[LAK on r2SCAN geometries] InGaZnO4 with an amorphous structure, Zn atom (neighbours O at 1.81, 1.82 and 2.05 Å; nearest metal Ga at 2.94 Å; 2.38 Å from the defect) at an O vacancy (charge +1; the missing O was bonded to 2 Ga and 1 Zn; nearest metals Ga at 1.8 Å, Ga at 1.8 Å, Zn at 2.4 Å, Ga at 3.9 Å and In at 3.9 Å) (remark: a learned potential made the glass; this form is never the stable one in HSE06): net s spin on the atom (in its PAW sphere) = -0.003 electrons, net p spin on the atom (in its PAW sphere) = 0.003 electrons, net d spin on the atom (in its PAW sphere) = 0.009 electrons